PET-OMat-S (machine-learned potential) run on Zr2TeSe in Amm2 finished: shear modulus (Hill average) = 57.38 GPa, Young's modulus (Hill average) = 143.5 GPa, highest zone-centre vibration of the computed cell = 212.5 cm⁻¹, energy of mixing from ZrTe and ZrSe in the P63/mmc structure = 33.44 meV/atom, Poisson's ratio (Hill average) = 0.251, longitudinal speed of sound in a polycrystal = 4.859 km/s
MACE-MPA-0 (machine-learned potential) run on ZrInSb2 in No. 38 finished: shear modulus (Hill average) = 28.17 GPa, Young's modulus (Hill average) = 74.19 GPa, Poisson's ratio (Hill average) = 0.317, longitudinal speed of sound in a polycrystal = 3.755 km/s, transverse speed of sound in a polycrystal = 1.945 km/s, elastic Debye temperature = 221.5 K
MACE-MPA-0 (machine-learned potential) run on Li12Ta3BiO16 in No. 160 finished: shear modulus (Hill average) = 58.05 GPa, Young's modulus (Hill average) = 144.8 GPa, highest zone-centre vibration of the computed cell = 798.3 cm⁻¹, energy of mixing from Li3BiO4 and Li3TaO4 in the I-43m structure = -15.56 meV/atom, Poisson's ratio (Hill average) = 0.247, longitudinal speed of sound in a polycrystal = 5.530 km/s
PET-OMat-S (machine-learned potential) run on Sc5Pt4Sn in No. 123 finished: shear modulus (Hill average) = 34.99 GPa, Young's modulus (Hill average) = 94.60 GPa, elastic constant C11 = 149.2 GPa, elastic constant C12 = 90.98 GPa, elastic constant C13 = 84.74 GPa, elastic constant C33 = 139.5 GPa
PET-OMat-S (machine-learned potential) run on CaPd2In7 in No. 139 finished: shear modulus (Hill average) = 23.47 GPa, Young's modulus (Hill average) = 61.52 GPa, elastic constant C11 = 89.80 GPa, elastic constant C12 = 28.88 GPa, elastic constant C13 = 41.44 GPa, elastic constant C33 = 85.07 GPa
MACE-MPA-0 (machine-learned potential) run on Ba2SiS4 in No. 11 finished: shear modulus (Hill average) = 14.78 GPa, Young's modulus (Hill average) = 38.15 GPa, highest zone-centre vibration of the computed cell = 507.6 cm⁻¹, Poisson's ratio (Hill average) = 0.290, longitudinal speed of sound in a polycrystal = 3.711 km/s, transverse speed of sound in a polycrystal = 2.017 km/s
PET-OMAD-S (machine-learned potential) run on Cu3SbTe2Se2 in No. 5 finished: shear modulus (Hill average) = 17.05 GPa, Young's modulus (Hill average) = 46.70 GPa, highest zone-centre vibration of the computed cell = 212.0 cm⁻¹, energy of mixing from Cu3SbSe4 and Cu3SbTe4 in the I-42m structure = 1.752 meV/atom, Poisson's ratio (Hill average) = 0.370, longitudinal speed of sound in a polycrystal = 3.670 km/s
SevenNet-0 (machine-learned potential) run on Mg4La2PtPd in No. 38 finished: shear modulus (Hill average) = 14.51 GPa, Young's modulus (Hill average) = 40.13 GPa, Poisson's ratio (Hill average) = 0.382, longitudinal speed of sound in a polycrystal = 3.602 km/s, transverse speed of sound in a polycrystal = 1.572 km/s, elastic Debye temperature = 183.5 K